First-principles data

Calculations on Sc$_2$ZnGa$_3$ (Fmmm) with r2SCAN meta-GGA yield a modulus of rigidity of 66.8 GPa, a Young's modulus (Y) of 161 GPa, a Poisson coefficient of 0.21, a density of 5.81 g/cc, a bulk modulus of 88.4 GPa and an A^U of 0.40.
With r2SCAN meta-GGA, we obtain for yttrium dititanate (Cmc2$_1$) a CBM effective mass of 3.10 m₀.
Calculations on La$_3$RhIr$_2$Sn$_3$ (P$\bar{6}$2m) with r2SCAN meta-GGA yield a 5d-projected local density of states at the Fermi level per eV per lanthanum atom of 0.77, a 4f-projected local density of states at the Fermi level per eV per lanthanum atom of 0.11, a 4d-projected local density of states at the Fermi level per eV per rhodium atom of 0.56, a 5d-projected local density of states at the Fermi level per eV per iridium atom of 0.57, a 5s-projected local density of states at the Fermi level per eV per tin atom of 0.027 and a 5p-projected local density of states at the Fermi level per eV per tin atom of 0.64.
With r2SCAN meta-GGA, we obtain for RbVO(P$_2$O$_7$) (P2$_1$/c) an energy separation ΔE to the next valence band of 0.00 eV.
With r2SCAN meta-GGA, we obtain for CuMn3Cr8S16 (R3m) a Drude plasma energy ħΩ_p of 0.93 eV, a root mean square (RMS) electron velocity on the Fermi surface of 1.57 ×10⁵ m/s, an electrical resistivity times electron MFP of 93.5 ×10⁻¹⁶ Ω m², a ħω_p,min of 0.56 eV, a maximum plasma frequency of 1.06 eV and a product of resistivity and electron mean free path along the most favourable axis of 72.3 ×10⁻¹⁶ Ω m².
Calculations on lithium tetrachloroaurate (C2/c) with r2SCAN meta-GGA yield a modulus of rigidity of 6.0 GPa, a Young's modulus (Y) of 15.1 GPa, a Poisson coefficient of 0.25, a density of 3.80 g/cc, a bulk modulus of 9.4 GPa and an A^U of 2.0.
Calculations on Ca$_2$Au$_4$Zn$_3$ (Cmce) with r2SCAN meta-GGA yield a per-atom electron population of the occupied Au(5d) states of 9.8, a DOS-weighted average of E − E$_F$ over occupied Au 5d states of -4.89 eV, a per-atom electron population of the occupied Zn(3d) states of 10 and a DOS-weighted average of E − E$_F$ over occupied Zn 3d states of -7.60 eV.
With r2SCAN meta-GGA, we obtain for BaReF$_8$ (P4/nmm) an E_above_hull of 0.0 meV per atom, a cohesive energy of the solid of 4.64 eV per atom, a density of 6.12 g/cc and a SOC-corrected formation energy of -2.967 eV per atom.
Calculations on Sr$_3$P (R$\bar{3}$m) with r²SCAN+rVV10 yield a zz component of the P electric-field-gradient tensor in its principal axis system of 2.37 ×10²¹ V/m² and a phosphorus electric field gradient (EFG) asymmetry parameter of 0.00.
Calculations on MgRh$_3$ (I4/mmm) with r2SCAN meta-GGA yield a DOS at the Fermi level of 0.71 per eV per atom.
Calculations on TaNb14Rh (Cmmm) with r2SCAN meta-GGA yield an Im ε$_{inter}$ at ħω = 3 eV of 18 and an Im ε$_{inter}$ at ħω = 5 eV of 18.
With r2SCAN meta-GGA, we obtain for V5NiPt4 (P4/mmm) a size of the spin moment per nickel atom with spin-orbit interaction included of 0.38 Bohr magnetons and a net spin magnetisation including spin-orbit coupling of 0.47 μB per formula unit.
Calculations on Y3Pt8Zn (R3m) with r2SCAN meta-GGA yield a mean atoms-in-molecules (AIM) charge on Y of 1.82 e, a mean atoms-in-molecules (AIM) charge on Pt of -0.73 e and a mean atoms-in-molecules (AIM) charge on Zn of 0.35 e.
Calculations on YNbRu$_2$ (P4/mmm) with r2SCAN meta-GGA yield a DOS at the Fermi level of 0.41 per eV per atom.
Calculations on Sc$_3$RhAg (Cmcm) with r2SCAN meta-GGA yield a Drude plasma energy ħΩ_p of 3.44 eV, a root mean square (RMS) electron velocity on the Fermi surface of 3.85 ×10⁵ m/s, an electrical resistivity times electron MFP of 16.8 ×10⁻¹⁶ Ω m², a ħω_p,min of 2.52 eV, a maximum plasma frequency of 3.84 eV and a product of resistivity and electron mean free path along the most favourable axis of 13.8 ×10⁻¹⁶ Ω m².
Calculations on monoclinic ScTaIr₂ (Pm, #6) with r2SCAN meta-GGA yield a maximum ρλ over the transport axes of 16.7 ×10⁻¹⁶ Ω m².